a-InGaZnO (In:Ga:Zn = 4:2:3), O atom (bonded to 1 In, 1 Ga and 1 Zn at 1.83 to 2.10 Å) (the lower in coupling of 2 such), defect-free, quenched sample 6 | r2SCAN meta-GGA (remark: such values missed their lab check; a learned potential made the glass) | ¹⁷O quadrupole coupling C_Q (eQV_zz/h) 4.28 MHz | quadrupole asymmetry parameter η 0.09
clean GaN(0001)-(2×2) with Ga adatoms, reaction GaCl3(g) → GaCl2* + Cl* (dissociative adsorption; GaCl2 goes to the Ga adatom and Cl to the Ga rest atom) at an adatom and the nearest rest atom (bare Ga and bare Ga), 1.05 nm² cell | HSE06-D3(BJ)//r²SCAN+rVV10 (remark: not checked against measurements) | precursor-state adsorption energy before reaction (negative = bound) -3.45 eV | energy of reaction, from isolated reactants to product -3.87 eV
TiO₂ (rutile), (101) film strained 50% of the way to the lattice of RuO2, space group P21/c, the ideal rutile cell's axes, single domain at 0 K and fixed strain | DFT (PBEsol) (remark: the same calculation in r2SCAN+rVV10 missed its lab check; functionals disagree over twofold along one direction; undoped rutile TiO2 comes out much too soft) | average static dielectric constant 474 | total (electronic + ionic) out-of-plane dielectric constant 780 | static dielectric constant along a 388 | static relative permittivity along the b axis 265 | static dielectric constant along c 770
vacuum-separated Hf₀.₅Zr₀.₅O₂ (100) slab containing 8 cation planes and constructed from the antipolar orthorhombic structure (space group Pbca), indexed on a 10.0 × 5.2 × 5.1 Å cell, Hf and Zr in alternate planes, bare | r²SCAN+rVV10 (remark: not checked against measurements) | layer-averaged bond length for cation layer 1 (layer 1 outermost, both faces averaged) 2.080 angstrom | layer-averaged bond length for cation layer 2 (layer 1 outermost, both faces averaged) 2.137 angstrom | layer-averaged bond length for cation layer 3 (layer 1 outermost, both faces averaged) 2.144 angstrom | layer-averaged bond length for cation layer 4 (layer 1 outermost, both faces averaged) 2.141 angstrom
HfF₄(100) facet, reaction Hf* + F* + Hhfac(g) → Hf(hfac)* + HF(g) at a top Hf atom (originally bonded to 6 F), 1.52 nm² cell | rev-vdW-DF2//r²SCAN+rVV10 (remark: not checked against measurements) | reaction energy for uptake of the ligand -0.48 eV
single Na atom on a free-standing 1H-MoS₂ sheet one layer thick, with one S vacancy on its upper face, stretched 2% biaxially, where it lands from above, in a periodic sheet of 80 atoms | HSE06+rVV10 on r²SCAN+rVV10 geometries | E_HOMO − E_vac (atom side) -5.53 eV | LUMO energy relative to the vacuum level on the atom's side -4.31 eV
crystalline germanium (Fd-3m) with 3.4×10²⁰ cm⁻³ of indium impurities occupying 0.781% of the lattice sites, periodic array of neutral dopants, at the undoped r2SCAN lattice, site symmetry -43m | r2SCAN meta-GGA (remark: not checked against measurements) | mean In nearest-neighbour bond length 2.555 angstrom | off-centre displacement of indium 0.00 angstrom | average nearest-neighbor distance of the replaced atom in the undoped crystal 2.458 angstrom
the reaction SiI2CH2CHCH2* → SiICH2CHCH2* + I* on Ni/Si-terminated NiSi(010) (axes b < a < c) | rev-vdW-DF2 (remark: this method missed its lab check) | transition-state energy relative to the adsorbed reactant 0.19 eV
am-Ga₂O₃, Ga atom (bonded to 4 O and 1 H; to 5 O without the defect; 1.97 Å from the defect) at an O vacancy holding two H (charge 0; as two H on metals; the missing O was bonded to 4 Ga; nearest metals Ga at 1.8 Å, Ga at 2.1 Å, Ga at 2.2 Å, Ga at 2.3 Å and Ga at 3.2 Å) | r2SCAN meta-GGA (remark: such values missed their lab check; a learned potential made the glass) | quadrupole interaction constant C_Q of the ⁷¹Ga nucleus 15.1 MHz | quadrupole asymmetry parameter η 0.35
amorphous HfO2 with 6.7 OH per nm², reaction Si(nBu)(OH)3 → C4H11O3Si* + H* (by O-H scission; Si(nBu)(OH)3 = butyltrihydroxysilane), 1.19 nm² cell, gas at 10 Pa | transition-state theory on rev-vdW-DF2//r²SCAN+rVV10 (remark: this method missed its lab check on sticking probabilities; one patch of a glass that a learned potential made; other bonds change too; the product can fall back, so it assumes a further step that takes 1 s; the product is barely a minimum) | log₁₀ of the net reaction rate per surface site (s⁻¹) at 150 °C, side reactions ignored -2.5 | log₁₀ of the net reaction rate per surface site (s⁻¹) at 250 °C, side reactions ignored -3.3 | log₁₀ of the net reaction rate per surface site (s⁻¹) at 350 °C, side reactions ignored -5.4 | log₁₀ of the net reaction rate per surface site (s⁻¹) at 450 °C, side reactions ignored -6.9
Ta(HF)(NH)F₄* → Ta(NH)F₄* + HF* on the N-terminated ε-TaN(101̄1) surface | harmonic transition-state theory on RPBE//rev-vdW-DF2 (remark: a bond is so stretched that an adsorbate may be little more than its pieces; freeing the products takes more than this barrier; no saddle was found on the path; a reactant or product has no intact minimum) | log10(k1/s⁻¹), forward step, T = 200 °C 13.0 | log10(k1/s⁻¹), forward step, T = 300 °C 13.1 | log10(k1/s⁻¹), forward step, T = 400 °C 13.1
Si dangling bond (backed by two Si and one O) with P in place of the Si near the interface of HfO2 on Si(001), 0.5 Å into the Si from interface 1, the upper (001) face of Si against HfO2 | r2SCAN meta-GGA (remark: one site in one model; one charge is only metastable; the same calculation in HSE06 missed its lab check) | (0/-1) charge transition level above the Si VBM 0.84 eV